Rh2Te [Fm-3m]; PBEsol; computed band gap: 0.00 eV [observed: Rh2Te (phase not stated): band gap = 0 eV (a metal, no gap)]
Sb2S5 [P2_1/c]; a fit to the RPA's screening (on r²SCAN's bands); inverse range of the screening: 1.21 Å⁻¹
Li2PtGe2 [R-3m]; r²SCAN; volume: 14.3 Å³ per atom
BaCaMgWN4 [I-4]; r²SCAN; electronic permittivity by r2SCAN: 5.33
TlLa2NbMo2O12 [P-1]; r²SCAN; formation energy: -2.77 eV per atom
Ga2GeSe [I-42d]; G0W0 from r²SCAN, with spin-orbit coupling where it matters, averaged at 300 K, over all directions; mean electron mass by G0W0: 0.07 mₑ
GeSi2As3 [Cmc21]; r²SCAN+rVV10, without spin-orbit coupling, averaged at 300 K, over all directions; mean hole mass: 0.27 mₑ
LaY3C2S2 [R-3m]; HSE06; volume: 20.1 Å³ per atom
AlRhO3 [R3c], temperature: 300; r²SCAN; lattice thermal conductivity in its best direction at 300 K by the Boltzmann equation in r2SCAN: 38.50 W/(m K); mean lattice thermal conductivity with one isotope of each element at 300 K by the Boltzmann equation in r2SCAN: 36.49 W/(m K); share of the heat-carrying phonons' scattering that is by four-phonon collisions at 300 K by the Boltzmann equation in r2SCAN: 2.4 %; free path beyond which half of the heat is carried at 300 K by the Boltzmann equation in r2SCAN: 111.3 nm; lattice thermal conductivity along a at 300 K by the Boltzmann equation in r2SCAN: 35.46 W/(m K); lattice thermal conductivity along b at 300 K by the Boltzmann equation in r2SCAN: 35.46 W/(m K)
HfTi2Mo3Si12 [C222]; r²SCAN; volume: 13.9 Å³ per atom
FeIrSb5Te [C2/m], (001) surface plane, no spin; r²SCAN (remark: may be polar); surface energy: 0.98 J/m²
CsAu4 [Fmmm]; rev-vdW-DF2; volume: 32.6 Å³ per atom
SnSb2Te4 [P6_3mc]; HSE06; computed band gap: 0.53 eV
CdBi4 [R-3m]; r²SCAN, intrinsic part, bands filled at 300 K; spin Hall conductivity in r2SCAN: 773 ħ/e S/cm; spin Hall conductivity in r2SCAN with the spin along its own flow: 365 ħ/e S/cm
Be2SiO4 [I-42m]; r²SCAN; net magnetic moment: 0.00 μB per atom
SrZn2As2 [P-3m1], temperature: 300; r²SCAN; lattice thermal conductivity along c at 300 K by the Boltzmann equation in r2SCAN: 3.28 W/(m K)
LuTaP2 [P6_3/mmc], (10-14) surface plane; r²SCAN; surface energy: 1.72 J/m²
Zr12O23 [P1]; HSE06; computed band gap: 2.06 eV
Sc2BeBSe [P-6m2]; r²SCAN; shear modulus: 84 GPa; Young's modulus: 202 GPa
Hf2Co3Ni [R-3m], j: 1.4, double counting: fixed, bands: r2scan, kelvin: 600; r²SCAN+DMFT at 600 K with J = 1.4 eV and a fixed double counting, paramagnetic, with an assumed rate for phonons (remark: with mostly assumed scattering); paramagnet's resistivity at 600 K by DMFT: 58 μΩ cm; paramagnet's Seebeck coefficient at 600 K by DMFT: -21 μV/K
CdAu2SnS4 [C2/m]; r²SCAN; density: 6.53 g/cm³; energy above competing phases: 29 meV/atom; cohesive energy: 3.27 eV/atom
Sn5PoTe4 [I4/m], carriers: electrons; HSE06 with spin-orbit coupling where it matters, over all directions; mean electron effective mass: 0.18 electron masses
In4S3 [Pnnm], temperature: 300; r²SCAN+rVV10; mean lattice thermal conductivity with one isotope of each element at 300 K by the Boltzmann equation in r2SCAN: 0.85 W/(m K); share of the heat-carrying phonons' scattering that is by four-phonon collisions at 300 K by the Boltzmann equation in r2SCAN: 16.3 %; free path beyond which half of the heat is carried at 300 K by the Boltzmann equation in r2SCAN: 17.2 nm
Sc3ZrN4 [Pm-3m], start: PBEsol; G0W0 from PBEsol; lifetime of electrons at 2 eV by G0W0 from PBEsol: 7.6 fs; inelastic mean free path of electrons at 2 eV by G0W0 from PBEsol: 5.9 nm; lifetime of holes at 2 eV by G0W0 from PBEsol: 29.5 fs; inelastic mean free path of holes at 2 eV by G0W0 from PBEsol: 13.3 nm; inelastic mean free path of electrons at 5 eV by G0W0 from PBEsol: 1.6 nm